* Lu2In3N5 in Immm: PET-OMat-S+D3(BJ) (machine-learned potential) energy of formation -0.8 eV/atom